- CuPt (No. 51): PBEsol+SOC computed bandgap 0.00 eV
- MgCu2SnSeTe3 (No. 8): GGA-PBEsol (remark: without LO-TO splitting) highest-frequency Γ mode without LO–TO splitting 277 cm⁻¹
- Sc4Te5Se (No. 5): r2SCAN meta-GGA atomic volume 29.4 A^3/atom
- BeZnO2 (No. 122): r2SCAN meta-GGA atomic volume 9.0 A^3/atom
- TiMo2N (No. 129): r2SCAN meta-GGA atomic volume 12.8 A^3/atom
- MgHgZn2Te4 (No. 156): PBE0 computed E_g (direct) 1.959 eV, VRH shear modulus G 17.99 GPa, VRH Young's modulus 47.33 GPa, elastic stiffness c11 67.17 GPa, elastic stiffness c12 32.13 GPa, elastic stiffness c13 26.03 GPa
- LuPtP (P-6m2): GGA-PBEsol formation energy per atom -1.32 eV atom⁻¹
- SrZrO3 (R-3c): GGA-PBEsol (remark: without LO-TO splitting) highest-frequency Γ mode without LO–TO splitting 793 cm⁻¹
- RbZnGaBr6 (No. 149): GGA-PBEsol elastic stiffness c33 17.80 GPa, elastic stiffness c44 5.77 GPa, Hill-averaged Poisson ratio 0.319, longitudinal sound speed in the polycrystalline material 2.560 km/s, transverse sound velocity v_t of the polycrystalline aggregate 1.320 km/s, Debye temperature from elastic constants 137.7 K
- SrMgZnGa2 (No. 119): r²SCAN+D3(BJ) computed bandgap 0.00 eV
- CdAlNO (No. 26), constrained to the ZnAlNO lattice: GGA-PBEsol (remark: without LO-TO splitting) highest-frequency Γ mode without LO–TO splitting 916 cm⁻¹
- W3Fe5 (No. 123), at p = 1.5 GPa: DFT-LDA density of electronic states g(E) within roughly 0.2 eV on either side of the Fermi level 1.037 states/eV per atom, spin polarization near E_F -6.52 %, largest single-site spin moment (m_max) 1.719 μB
- Rb2ZnGeSe4 (No. 121), biaxially strained by -2% in the (100) plane: GGA-PBEsol lowest zone-center optical phonon frequency (negative if imaginary) 49.58 cm⁻¹, average high-frequency dielectric constant 5.857, long-wavelength refractive index n_∞ averaged over polarisation directions 2.420
- Ti3Ge (No. 223): SevenNet-l3i5 (machine-learned potential) K_0 135 GPa
- SnGePb4 (P3m1): r2SCAN meta-GGA elastic stiffness c33 54.43 GPa, elastic stiffness c44 10.43 GPa, Hill-averaged Poisson ratio 0.349, longitudinal sound speed in the polycrystalline material 2.574 km/s, transverse sound velocity v_t of the polycrystalline aggregate 1.238 km/s, Debye temperature from elastic constants 123.9 K
- Mg4STe2Se (No. 6): r²SCAN+rVV10 electron effective mass m* 0.24 m_e
- WTi4 (No. 12): HSE03 (remark: without LO-TO splitting) highest-frequency Γ mode without LO–TO splitting 244 cm⁻¹
- Li4TeSeS4 (C2/m): GGA-PBEsol lowest zone-center optical phonon frequency (negative if imaginary) -72.76 cm⁻¹, average high-frequency dielectric constant 11.35, long-wavelength refractive index n_∞ averaged over polarisation directions 3.369
- Rb2Ag2SeTe (No. 187): vdW-DF3-opt2 atomic volume 31.6 A^3/atom
- CdGaAsS (No. 160): WC (remark: doubtful: it includes the strain energy of another functional's geometry) formation energy per atom -0.47 eV atom⁻¹
- Rh6ZnGaSn4 (No. 191): HSE06 hybrid DFT lowest zone-center optical phonon frequency (negative if imaginary) -92.70 cm⁻¹
- Cd2Hg2SeS3 (No. 5): r2SCAN meta-GGA (remark: without LO-TO splitting) highest-frequency Γ mode without LO–TO splitting 276 cm⁻¹
- In3AlN2SbP (No. 8): HSE06 hybrid DFT density of electronic states g(E) within roughly 0.2 eV on either side of the Fermi level 0.052 states/eV per atom
- TaSiC2 (No. 31): GGA-PBEsol lowest zone-center optical phonon frequency (negative if imaginary) 108.5 cm⁻¹, e-ph coupling constant 0.548, conduction-electron mean free path at 300 K 3.124 nm